Calculated properties

PBEsol predicts that C5Si7 (P3m1) has a volume per atom of 11.7 Å³ per atom.